crystal & symmetry & lab value & method & bulk elastic modulus [GPa] \\
\hline
Pb(CO3)2 & P2_1/c, no. 14 & - & r2SCAN meta-GGA & 37 \\
Ce4PtO9 & Fmmm, no. 69 & - & r2SCAN meta-GGA & 183 \\
Ba8Ni3Ta4O24 & R-3m, no. 166 & - & r2SCAN+U & 105 \\
CaCo7Al16O32 & P-43m, no. 215 & - & r2SCAN+U & 206 \\
BaLaHf2N4 & P4/nmm & - & r2SCAN meta-GGA & 121 \\
Tl4AlBr3Cl4 & P6_3, no. 173 & - & r2SCAN+rVV10 & 16 \\
LiAgSiS3 & C222_1, no. 20 & - & r2SCAN+rVV10 & 52 \\
Li2Ni5H3 & I4/mmm, no. 139 & - & r2SCAN meta-GGA & 88 \\
Al4Mo5ReN12 & Amm2, no. 38 & - & r2SCAN meta-GGA & 286 \\
FePd2 & I4/mmm, no. 139 & - & r2SCAN meta-GGA & 178 \\
ZnSnP2 & P-4m2 & ZnSnP2 (chalcopyrite, I-42d): bulk modulus = 69.4 GPa (298 K) & r2SCAN meta-GGA & 75 \\
Bi16Te23 & C2/m, no. 12 & - & DFT (PBEsol) & 10 \\
ScZrFeAl3 & R3m & - & r2SCAN meta-GGA & 109 \\
sodium hydroxide & P2_1/c, no. 14 & - & r2SCAN+rVV10 & 42 \\
BiOF & Pbcm & - & r2SCAN+D4 & 66 \\
LiMgBN2 & I-4m2 & - & r2SCAN+rVV10 & 88 \\
Ta3Co3GaSb2 & Imm2, no. 44 & - & r2SCAN meta-GGA & 185 \\
Ca2SeS & R3m & - & r2SCAN+rVV10 & 58 \\
KCuZnTiSe3S & P1, no. 1 & - & r2SCAN meta-GGA & 19 \\
AcAs & Fm-3m, no. 225 & - & r2SCAN+rVV10 & 66 \\
Zr4TiGe3 & I4/mcm, no. 140 & - & r2SCAN meta-GGA & 131 \\
CsNa2Ba2H5Cl2 & I4/mmm, no. 139 & - & r2SCAN meta-GGA & 25 \\
BaTa10S4 & P4/mmm, no. 123 & - & r2SCAN meta-GGA & 114 \\
HgAl2F6 & Fd-3m, no. 227 & - & r2SCAN+rVV10 & 95 \\
Th2GeC & R-3m, no. 166 & - & r2SCAN meta-GGA & 116 \\
W2Te3Se & Pmn2_1, no. 31 & - & r2SCAN+rVV10 & 43 \\
FeW4(N3)23NF & P1, no. 1 & - & r2SCAN+rVV10 & 12 \\
Ho2Rh12As7 & P-3 & - & r2SCAN meta-GGA & 190 \\
Li2In5As3Te4 & I-4m2 & - & r2SCAN+rVV10 & 39 \\
Zr3Cu3GeSi2 & Fmmm & - & r2SCAN meta-GGA & 148 \\
La2Pd4Zn3 & Cmce, no. 64 & - & r2SCAN meta-GGA & 99 \\
Mg3Pt3Au2Be & P-62m, no. 189 & - & r2SCAN meta-GGA & 137 \\